Calculations on NiP2SnSe6 [C2, #5] with rev-vdW-DF2 yield a net magnetic moment μ of 0.17 Bohr magnetons per atom.